DFT results

Cu2Be13Te14 (P3m1) by r²SCAN+rVV10 => ρ 5.22 g cm⁻³, energy above the convex hull of competing phases 24 meV atom⁻¹, E_coh 3.63 eV/atom
SrAl2O(BO3)2 (No. 182) by DFT (r2SCAN) => ρ 2.73 g cm⁻³, E_coh 6.50 eV/atom
ordered CuIn1.5Ga0.5 (No. 115) by DFT-PBEsol => ρ 7.74 g cm⁻³, energy above the convex hull of competing phases 44 meV atom⁻¹, electronic density of states at the Fermi level N(EF) 0.33 per eV per atom
ScAl6N7 (scandium aluminum nitride) (No. 173) by DFT (r2SCAN) => ρ 3.32 g cm⁻³, energy above the convex hull of competing phases 68 meV atom⁻¹, E_coh 5.86 eV/atom